{"formula": "monoclinic HfO2", "case": "substitutional Pb on the Hf site, spin state with total moment 1 μB for defect charge -1 and 0 μB for defect charge -2", "xc": "r²SCAN + one-dimensional multiphonon theory with HSE06 coupling", "remark": "one charge is never the lowest (negative U); such values missed their lab check badly, and real capture can be far faster", "electron trapping cross-section at room temperature, direct multiphonon mechanism, trap charge -1 before capture [cm²]": 9.8e-21}
{"formula": "4H-SiC", "case": "interstitial Rh, spin state with total moment 1 μB for defect charge 0 and 0 μB for defect charge -1", "xc": "r²SCAN + one-dimensional multiphonon theory with HSE06 coupling", "remark": "the carrier changes its orbital on the way; from an extrapolated curve; other routes probably dominate; depends on where the coupling is taken; such values missed their lab check badly, and real capture can be far faster", "direct non-radiative multiphonon capture cross-section for holes at room temperature, defect initially in charge state -1 [cm²]": 1.4e-15}